Computed values

Y5LaAs6 in C2/m, No. 12, biaxial ε∥ = +2%, (010) plane | r2SCAN | mean density of states in a window of roughly ±0.4 eV centred on EF: 0.082 states/eV per atom | energy relative to the unstrained structure: 10.10 meV/atom | mean in-plane stress (negative in compression): 3.114 GPa
HgVS2 in Pmc21, spins ferromagnetic | rVV10 | mean density of states in a window of roughly ±0.4 eV centred on EF: 0.467 states/eV per atom | degree of spin polarisation around EF: -28.76 % | polycrystalline shear modulus in the Voigt-Reuss-Hill approximation: 15.81 GPa | Young's modulus (Voigt–Reuss–Hill average): 42.60 GPa | largest local spin magnetic moment μ_spin: 0.550 μ_B | Poisson's ratio (Hill): 0.347
AlInBSb3 in P1, No. 1, Cm atomic arrangement with 71% mixed pairs | LDA | mean density of states in a window of roughly ±0.4 eV centred on EF: 0.057 states/eV per atom
Cu4Co8Nb3Hf in Pm-3m, No. 221, keeping the HfNb3Co8Al4 lattice | r2SCAN | mean density of states in a window of roughly ±0.4 eV centred on EF: 0.700 states/eV per atom